Mo (110), bare, reaction AlCl3 → AlCl* + Cl* + Cl*, 1.12 nm² surface unit cell, gas-phase pressure of 10 Pa by transition-state theory on rev-vdW-DF2//r2SCAN+rVV10 (remark: this method missed its lab check on sticking probabilities; an upper limit; no saddle was found) -> log10 of the reactive sticking coefficient at 250 °C 0.0
model native oxide of Mo: a-MoO3, 4.1 OH nm⁻², full inhibitor layer of bis(dimethylamino)dimethylsilane (bound by SiMe2(NMe2)2 + H* → SiC4H12N* + C2H7N), 2.0 molecules per nm² in a 1.46 nm² surface cell by optB88-vdW//r2SCAN+rVV10 (remark: r2SCAN+rVV10 missed its lab check on layers' densities and losses; one patch of a glass that a learned potential made; this layer may not form) -> mean ΔE_r per molecule -1.30 eV